First-principles data

According to r2SCAN+rVV10//rev-vdW-DF2, the sublimation 1/2 Zn2(S2CNEt2)2(Et)2(s) → ZnC7H15NS2(g) (molecular crystal, SG P21/c, 2 f.u./primitive cell) (remark: the same calculation in rev-vdW-DF2 missed its lab check on differences between like compounds) has an E_sub (no ZPE or thermal corrections) of 131.1 kJ mol⁻¹ and a latent heat of sublimation at 298 K of 127.6 kJ mol⁻¹.
According to ωB97M-V//ωB97X-D3(BJ), gaseous NiCpI has a multiplicity of the electronic ground state of 3.
According to HSE06 on r2SCAN+rVV10 geometries, a 5-layer WSe2 slab with the stacking sequence AbA-BcB-AbA-CaC-AbA (stacking listed bottom to top, anions in uppercase) (remark: not checked against measurements) has a calculated band-gap energy of 1.63 eV.
At the transition-state theory on r2SCAN+rVV10 level, the reaction O-H* + HfCp2Cl2 → O-Hf(C5H5)2Cl* + HCl (HfCp2Cl2 = dichlorobis(cyclopentadienyl)hafnium) at a full inhibitor layer of (dimethylamino)trimethylsilane (bound by SiMe3(NMe2) + H* → SiC3H9* + C2H7N; 2.8 per nm²), less one molecule per cell, on amorphous SiO2 with 4.1 OH/nm² (1.45 nm² supercell, gas pressure 10 Pa) (remark: not checked against measurements; one patch of a glass that a learned potential made; the slab has a lower form; with estimated vibrations) shows an Arrhenius Ea of the reaction from the adsorbed state at 250 °C of 1.41 eV, a log10 of the frequency factor for reaction of the adsorbed molecule in s⁻¹ at 250 °C of 11.7, a lg(k/s⁻¹) for the reaction starting from the adsorbed state, 250 °C of -1.8, a log10 of the reverse rate constant in s⁻¹ at 250 °C of 12.3, an Ea for desorption of the gaseous product (Arrhenius, 250 °C) of 0.32 eV and a log10 of the pre-exponential of the product desorption step in s⁻¹ at 250 °C of 15.6.
According to RPBE//rev-vdW-DF2, Ru(PF3)4* → Ru(PF3)3* + PF3* on Al-terminated RuAl(100) has a transition-state energy relative to the adsorbed reactant of 1.13 eV.
At the DFT-r2SCAN level, an O atom (bonded to 3 In and 1 Zn; 3.55 Å from the defect) at an O vacancy (charge +2; the missing O was bonded to 2 In and 2 Ga; nearest metals Ga at 2.2 Å, In at 2.3 Å, In at 2.5 Å, Ga at 2.8 Å and Zn at 3.3 Å) in amorphous 4:1:1 indium-gallium-zinc oxide (remark: such values missed their lab check; a learned potential made the glass; includes a lasting rearrangement of the glass) shows a ¹⁷O quadrupolar coupling constant C_Q of 3.14 MHz and an electric field gradient asymmetry parameter of 0.68.
According to RPBE//r2SCAN+rVV10, the reaction SiH3* → SiH2* + H* (decomposition of an adsorbed fragment; the group's H moves to a surface Si atom that is three or more bonds from its site, and its Si atom bonds to a surface Si atom that is two bonds from its site) at the two atoms of one dimer (Ge-SiH3 and Ge-H) on otherwise uncovered silicon (001) surface with 2×1 periodicity (2.36 nm² surface cell) (remark: r2SCAN+rVV10 missed its lab check on barriers; a bare dimer is flat rather than buckled in some state; a lower path may exist; a spin crossing wasn't calculated) has an activation barrier of 1.08 eV and an activation energy of the reverse reaction of 1.40 eV.
According to transition-state theory on r2SCAN+rVV10, thiophene adsorbed on clean Ru(0001) surface (1.01 nm² supercell) has an Arrhenius activation energy of molecular desorption at 250 °C of 2.90 eV, a log10 of the prefactor of molecular desorption in s⁻¹ at 250 °C of 18.3, a common logarithm of k_des in s⁻¹ for the molecularly adsorbed species leaving intact at 150 °C of -16.3, a common logarithm of k_des in s⁻¹ for the molecularly adsorbed species leaving intact at 250 °C of -9.6, a common logarithm of k_des in s⁻¹ for the molecularly adsorbed species leaving intact at 350 °C of -5.2 and a common logarithm of k_des in s⁻¹ for the molecularly adsorbed species leaving intact at 450 °C of -2.0.
According to r2SCAN-D4//PBE0-D3(BJ), the gas-phase reaction Ga(NMe2)3 + NH3 → Ga(NH2)(NMe2)2 + HNMe2 (remark: not checked against measurements) has a ΔH_rxn at 298 K of 0.2 kJ mol⁻¹.
At the LAK on r2SCAN geometries level, a Zn atom (bonded to 4 O; 3.91 Å from the defect) at an O vacancy holding one H (charge -1; as H on metal; the missing O was bonded to 3 In and 1 Ga; nearest metals In at 1.6 Å, In at 1.8 Å, In at 2.2 Å, Zn at 3.5 Å and Ga at 3.6 Å) in InGaZnO4 in the amorphous phase (remark: such values missed their lab check; a learned potential made the glass; metals trap two of the electrons, and in HSE06 such forms are almost never as stable as charge +1) shows a C_Q(⁶⁷Zn) of 35.3 MHz.
At the r2SCAN+rVV10//rev-vdW-DF2 level, the dissociation of adsorbed CH3CH2CH into adsorbed CH3CH2C and adsorbed H on the Si-terminated (021) surface of C49-TiSi2 (indexed with a < c < b) (remark: not checked against measurements) shows a reaction energy for separately adsorbed reactants and products of -0.43 eV.
According to rev-vdW-DF2, a 4-atom Sn cluster on graphene (lowest form found, unreacted with the surface) (remark: the same calculation in r2SCAN+rVV10 missed its lab check; the program warned about an electronic state) has a binding energy per atom relative to free atoms (positive = bound) of 2.47 eV.